DFT results

## ScZr3C2 [P-3m1]
DFT (r2SCAN) results
mean Bader basin volume (Sc): 12.2 Å³
mean Bader basin volume (Zr): 20.7 Å³
mean Bader basin volume (C): 15.7 Å³

## Sc₂Se₃ [Fddd]
DFT (r2SCAN) results
mean Bader basin volume (Sc): 10.7 Å³
mean Bader basin volume (Se): 33.3 Å³

## InCa₆Si₂ [Immm]
DFT (r2SCAN) results
mean Bader basin volume (Ca): 18.0 Å³
mean Bader basin volume (In): 63.2 Å³
mean Bader basin volume (Si): 42.5 Å³

## GaAg [Pnma]
DFT (r2SCAN) results
mean Bader basin volume (Ag): 18.7 Å³
mean Bader basin volume (Ga): 16.2 Å³

## Y2O2(CO3) [C2/c]
DFT (r2SCAN) results
mean Bader basin volume (Y): 12.4 Å³
mean Bader basin volume (C): 2.7 Å³
mean Bader basin volume (O): 13.9 Å³

## C₉H₁₄CuF₃O₃S [P1̄]
r2SCAN+rVV10 results
mean Bader basin volume (Cu): 13.3 Å³
mean Bader basin volume (H): 6.6 Å³
mean Bader basin volume (C): 7.9 Å³
mean Bader basin volume (O): 16.3 Å³
mean Bader basin volume (S): 4.9 Å³
mean Bader basin volume (F): 15.2 Å³

## Sn₃Hf₂Sc₄N₃ [C2/c]
DFT (r2SCAN) results
mean Bader basin volume (Sc): 10.7 Å³
mean Bader basin volume (Hf): 14.6 Å³
mean Bader basin volume (Sn): 29.3 Å³
mean Bader basin volume (N): 14.0 Å³

## FeCoSi2 [P21]
DFT (r2SCAN) results
mean Bader basin volume (Fe): 10.8 Å³
mean Bader basin volume (Co): 11.0 Å³
mean Bader basin volume (Si): 10.5 Å³

## AgPd2F11 [Ibam]
r2SCAN+rVV10 results
mean Bader basin volume (Ag): 18.0 Å³
mean Bader basin volume (Pd): 10.3 Å³
mean Bader basin volume (F): 14.7 Å³

## CdRb₂SiS₄ [Fddd]
r2SCAN+rVV10 results
mean Bader basin volume (Rb): 30.8 Å³
mean Bader basin volume (Cd): 20.4 Å³
mean Bader basin volume (Si): 5.8 Å³
mean Bader basin volume (S): 36.3 Å³

## MnMg₂N₃ [Cmc2₁]
DFT (r2SCAN) results
mean Bader basin volume (Mg): 5.2 Å³
mean Bader basin volume (Mn): 8.1 Å³
mean Bader basin volume (N): 17.2 Å³

## ErPS [Pnma]
DFT (r2SCAN) results
mean Bader basin volume (Er): 14.2 Å³
mean Bader basin volume (P): 20.2 Å³
mean Bader basin volume (S): 23.5 Å³

## VFeRh14 [P4/mmm]
DFT (r2SCAN) results
mean Bader basin volume (V): 9.1 Å³
mean Bader basin volume (Fe): 9.8 Å³
mean Bader basin volume (Rh): 14.2 Å³

## CH₃Cl [Cmc2₁]
r2SCAN+rVV10 results
mean Bader basin volume (C): 9.7 Å³
mean Bader basin volume (H): 5.9 Å³
mean Bader basin volume (Cl): 28.5 Å³

## Ca3Au9Sb2 [Immm]
DFT (r2SCAN) results
mean Bader basin volume (Ca): 14.1 Å³
mean Bader basin volume (Au): 24.4 Å³
mean Bader basin volume (Sb): 23.1 Å³

## RhLaS₃ [Pnma]
DFT (r2SCAN) results
mean Bader basin volume (La): 19.6 Å³
mean Bader basin volume (Rh): 14.3 Å³
mean Bader basin volume (S): 21.3 Å³

## Tc₂MnKO₈ [P3̄m1]
DFT (r2SCAN) results
mean Bader basin volume (K): 19.4 Å³
mean Bader basin volume (Mn): 9.0 Å³
mean Bader basin volume (Tc): 11.8 Å³
mean Bader basin volume (O): 17.7 Å³

## LaCoNi [P-6m2]
DFT (r2SCAN) results
mean Bader basin volume (La): 21.9 Å³
mean Bader basin volume (Co): 18.1 Å³
mean Bader basin volume (Ni): 18.2 Å³

## NiCl₂·4H₂O [P2₁/c]
r2SCAN+U+rVV10 results
mean Bader basin volume (Ni): 9.3 Å³
mean Bader basin volume (O): 15.4 Å³
mean Bader basin volume (H): 1.9 Å³
mean Bader basin volume (Cl): 28.5 Å³

## SeF [P1]
r2SCAN+rVV10 results
mean Bader basin volume (Se): 22.7 Å³
mean Bader basin volume (F): 14.4 Å³

## GaTi₆Ge [P6̄m2]
DFT (r2SCAN) results
mean Bader basin volume (Ti): 13.7 Å³
mean Bader basin volume (Ga): 22.2 Å³
mean Bader basin volume (Ge): 23.7 Å³

## LiSn2IBr4 [C2/m]
r2SCAN+rVV10 results
mean Bader basin volume (Li): 3.9 Å³
mean Bader basin volume (Sn): 23.5 Å³
mean Bader basin volume (I): 42.4 Å³
mean Bader basin volume (Br): 35.1 Å³

## HgLaCsI₆ [C2]
r2SCAN+rVV10 results
mean Bader basin volume (Cs): 42.7 Å³
mean Bader basin volume (La): 23.6 Å³
mean Bader basin volume (Hg): 25.6 Å³
mean Bader basin volume (I): 54.8 Å³

## Ca2NbN3 [Cmce]
DFT (r2SCAN) results
mean Bader basin volume (Ca): 13.1 Å³
mean Bader basin volume (Nb): 11.9 Å³
mean Bader basin volume (N): 18.4 Å³